DD-PBE0 on HSE06 geometries predicts that W on Zr's site in monoclinic ZrO2 in P21/c (charge +1, spin 1/2, about C1 symmetry, nucleus: Zr with 7 O at 2.05 to 2.27 Å, 3.44 Å from the atom with the most spin) (remark: not checked against measurements) has a quadrupole coupling eQVzz/h of ⁹¹Zr of -25.6 MHz. r2SCAN on HSE06 geometries predicts that Ga on Hf's site next to a vacancy of O in HfZrO4 in Pc (polar orthorhombic phase, Hf and Zr in alternate (001) planes, charge -2, spin 1/2, on the O site with 2 Hf and 1 Zr at a mean 2.11 Å, about C1 symmetry, nucleus: Zr with 7 O at 2.04 to 2.25 Å, 3.52 Å from the atom with the most spin) (remark: not checked against measurements) has a quadrupole coupling eQVzz/h of ⁹¹Zr of -19.7 MHz.